When monoclinic monocalcium gallate (CaGa$_2$O$_4$) [#4] is calculated with r²SCAN, the B$_0$ is 57 GPa.

When orthorhombic WCoB [#62] is calculated with r²SCAN, the B$_0$ is 357 GPa.

We ran r²SCAN on triclinic Bi$_8$Al$_7$Cr(BO$_3$)$_{16}$ [#1] and found that its B$_0$ is 28 GPa.

When orthorhombic Nd$_2$ThSi$_4$ [#71] is calculated with r²SCAN, the B$_0$ is 96 GPa.

When Fe9O10 [P-1] is calculated with r2SCAN+U, the B$_0$ is 165 GPa.

When trigonal AlSiCN [#156] is calculated with GGA-PBEsol, the B$_0$ is 209 GPa.

When orthorhombic YSn$_2$ [#63] is calculated with r²SCAN, the B$_0$ is 63 GPa.

When orthorhombic ErCoSn [#62] is calculated with r²SCAN, the B$_0$ is 80 GPa.

When SrLa3Ru [Cmmm] is calculated with r²SCAN, the B$_0$ is 28 GPa.

We ran r²SCAN on monoclinic Fe$_5$Ni$_2$ [#12] and found that its B$_0$ is 182 GPa.

We ran r²SCAN on tetragonal Hf$_2$Al$_5$Ge [#123] and found that its B$_0$ is 116 GPa.

When tetragonal Tl$_2$PbBi [#99] is calculated with r²SCAN, the B$_0$ is 30 GPa.

When triclinic Na$_4$CrO$_4$ [#2] is calculated with r²SCAN, the B$_0$ is 60 GPa.

When AlB2-type lutetium diboride is calculated with r²SCAN, the B$_0$ is 183 GPa.

When orthorhombic TbSnGe [#63] is calculated with r2SCAN+rVV10, the B$_0$ is 74 GPa.

We ran r²SCAN on CdZn4Te5 [I-4] and found that its B$_0$ is 48 GPa.

When NbMnP [Pnma] is calculated with r²SCAN, the B$_0$ is 183 GPa.

We ran r²SCAN on MgZn2-type ScFe$_2$ and found that its B$_0$ is 111 GPa.

When monoclinic Ba$_3$O$_2$Br [#11] is calculated with r²SCAN, the B$_0$ is 22 GPa.

When monoclinic Na$_2$Ni$_2$B$_{12}$O$_{21}$ [#15] is calculated with r²SCAN, the B$_0$ is 64 GPa.

We ran r²SCAN on orthorhombic Pd$_3$Pb$_2$As [#36] and found that its B$_0$ is 98 GPa.

When NaCl-type indium monophosphide is calculated with r²SCAN, the B$_0$ is 85 GPa. Measurements on it find a bulk modulus of 130 GPa (NaCl, high-pressure phase, extrapolated to zero pressure, ADXD).

We ran r²SCAN on ZnMoO4 [P-1] and found that its B$_0$ is 73 GPa.

We ran r2SCAN+rVV10 on monoclinic CdC$_6$H$_9$N$_9$·3H$_2$O [#9] and found that its B$_0$ is 26 GPa.

When double perovskite Ba$_2$MgTeO$_6$ is calculated with r²SCAN, the B$_0$ is 126 GPa.

We ran r²SCAN on alpha-LiMgP and found that its B$_0$ is 57 GPa.

We ran r²SCAN on monoclinic Ag$_2$CdSiTe$_2$Se$_2$ [#5] and found that its B$_0$ is 46 GPa.

When hexagonal Lu$_2$OsIr$_3$ [#194] is calculated with r2SCAN+rVV10, the B$_0$ is 239 GPa.

When Sr2HfS4 [Pbam] is calculated with r²SCAN, the B$_0$ is 58 GPa.

We ran r²SCAN on cubic NiGaSn [#216] and found that its B$_0$ is 109 GPa.

When orthorhombic Ti$_2$TaC$_3$ [#62] is calculated with r²SCAN, the B$_0$ is 291 GPa.

When As4S5 [P21/m] is calculated with r2SCAN+rVV10, the B$_0$ is 14 GPa.